{"formula": "HfK2Se4Sn", "sg": "P2/m", "case": "substitutional In impurity at the Sn site, 1 in 4", "xc": "HSE06", "remark": "doubtful: it includes the strain energy of another functional's geometry", "energy of substitution [eV]": 0.15}